HSE06+D3 run on triclinic Sb₂SnTe₄Se (#1) finished: energy of mixing ΔE_mix (reference states: Sb₂SnSe₅ and Sb₂SnTe₅, both in space group P1) = -5.420 meV/atom